{"compound": "TiSnTaS6", "space_group": "P3m1", "method": "optB88-vdW", "remark": "doubtful: it includes the strain energy of another functional's geometry", "formation energy per atom [eV atom⁻¹]": -1.09}